DFT results

O adsorbed on clean Cu(110), coverage 22.3 nm⁻², 0.72 nm² surface cell by r²SCAN+rVV10 (remark: a rebuilt layer, which a real surface needn't reach; from a provisional projection; r2SCAN+rVV10's magnetism here may be an artefact) => ICOHP_avg before modification (unbroken backbonds to Cu neighbors, lifted surface Cu coordinated to 2 added O) -0.98 eV, average ICOHP per intact back bond to Cu on the modified surface (raised surface Cu coordinated by 2 added O) -0.56 eV